Simulation summary

formula, system, functional, remark, most stable charge state over the full E_F range of the a-InGaZn4O7 bandgap [e]
hydrogen interstitial close to the amorphous Al2O3/amorphous InGaZn4O7 interface, "z = 1.5 Å into a-Al2O3 (z = 0 at interface 2), nearest bonded atoms 1 O at q = +1 and 2 In at q = -1", TASK, one site in one model; shallow levels aren't counted, 1
an O vacancy near the interface of amorphous HfO2 on amorphous InGaZn4O7, 1.8 Å into the amorphous HfO2 from interface 1, TASK, one site in one model; shallow levels aren't counted; the defect moves or rebonds away from this site; a lower structure may be missing, 2